Simulation summary

Nd₃MnGaS₇ in P6₃, 300 K; r²SCAN; median free path (heat carriers) 50 nm; median speed (heat carriers) 2.4 km/s; median lifetime (heat carriers) 15 ps
ErPd₃S₄ in Pm3̄n; r²SCAN; phonon energy below which half of the resistivity at 77 K lies 9.1 meV
β-ZrNCl, 300 K; r²SCAN+rVV10; lattice thermal conductivity 14 W/(m K); isotopically pure lattice thermal conductivity 15 W/(m K); lattice thermal conductivity in 100 nm grains 9.1 W/(m K); lattice thermal diffusivity 7.4 mm²/s; isochoric heat capacity 1.92 MJ/(m³ K); heat capacity weighted anharmonic linewidth percent of frequency 0.85
Ca3Ga3NbSi2O14 in P321; r²SCAN; strongest infrared line 594 cm-1; strongest infrared line's intensity 2822 km/mol; total infrared intensity 17580 km/mol; highest polar longitudinal frequency 1037 cm-1
SrPdSn₃ in I4mm; r²SCAN; plasma energy 4.6 eV; root mean square Fermi speed 0.79 ×10⁶ m/s; states of both spins at Fermi level 0.34 per eV per atom; electron phonon coupling lambda 0.44; transport electron phonon coupling 0.44; phonon energy below which half of the transport coupling lies 9.5 meV
Sr3GeO5 in P4/ncc; r²SCAN; static dielectric constant 13
Sc5Sb4Te in I4/m; r²SCAN; resistivity at 300 K (a) 20 μΩ cm; resistivity at 300 K (c) 20 μΩ cm
α-Zr₅Si₄, 300 K; r²SCAN; frequency below which heat is carried in 100 nm grains (50%) 78 cm-1; frequency below which heat is carried in 100 nm grains (90%) 115 cm-1